Computed values

Crystal; Symmetry; Case; Functional; Remark; Atomic volume [Å³/atom]
Cd3Hg3Se5Te; P3m1; -; PET-OMat-S (machine-learned potential); -; 31.4
CoNiIn2; P4/mmm; -; HSE06 hybrid DFT; doubtful: the cell isn't fully relaxed; 15.8
monoclinic Pb3 S5 Se1 Sn3; Cm; -; r2SCAN+rVV10; -; 26.6
hexagonal La1 Mg2 P3 Zn1; P6_3/mmc; -; GGA-PBEsol; -; 22.2
hexagonal Al3 Ti1; P6_3/mmc; -; BEEF-vdW; -; 15.8
rhombohedral Bi1 Ga3 Te6; R3m; -; rVV10; -; 30.0
tetragonal As1 Te1 Y1; P4/nmm; at 1.5 GPa; GGA-PBEsol; -; 23.6
tetragonal Au1 Ti1 Zr1; I4mm; -; r2SCAN+SOC; -; 19.0
orthorhombic Rb1 Te1; Pbam; -; r2SCAN meta-GGA; -; 40.3
tetragonal Al2 Gd1 Pt5; I4/mmm; -; PET-OMat-S (machine-learned potential); -; 16.3
Fr2MoOI5; I4mm; -4.5% uniaxial strain along [110]; HSE06 hybrid DFT; not the ground state; 45.0
orthorhombic Ag1 Al1 Ta1; Imma; -; MACE-MPA-0 (machine-learned potential); -; 16.4